DFT results

silicon (100)-(2×1) with a single hydrogen on each dimer atom, etch step (*Si)2(*SiH)SiH + H2O2(g) → (*Si)(*SiH)SiH(OH) + *Si(OH) (H2O2 breaking the Si-Si back bond), 1.18 nm² supercell; rev-vdW-DF2//r²SCAN+rVV10 (remark: not checked against measurements); adsorption energy before reaction (negative if bound) -0.27 eV; reaction energy ΔEr from the isolated reactants to the product -3.87 eV
amorphous SiO2 with 1.4 free OH per nm², etch step (*O)3Si(OH) + HF(g) → (*O)3SiF + H2O(g) (HF replacing OH), at the Si that starts bonded to O at 1.62, O at 1.63, O at 1.65 and O at 1.66 Å, whose 1.62 Å bond breaks, 1.45 nm² cell; RPBE//r²SCAN+rVV10 (remark: not checked against measurements; one patch of a glass that a learned potential made; one site of one small amorphous model; the surface is metastable, as it has a lower form); reactant adsorption energy (negative if bound) -0.17 eV; E(separated products) − E(separated reactants) -0.43 eV; energy of reaction from infinitely separated reactants to surface-bound products prior to desorption 0.19 eV; E_des of the gaseous product -0.63 eV